* SiGe (R3, rhombohedral), B$_\text{Si}$ center (site 3 of 4), 1 in every 24 substituted: MACE-MPA-0 (machine-learned potential) substitution energy E$_{sub}$ 1.1 eV